Simulation summary

Sn₃Cu₇Ni₂ [#156] was studied in GGA-PBEsol, where its density of states within about 0.4 eV of the Fermi level equals 0.318 states/eV per atom. TiHfGe [#129] was studied in HSEsol, where its density of states within about 0.2 eV of the Fermi level equals 0.541 states/eV per atom.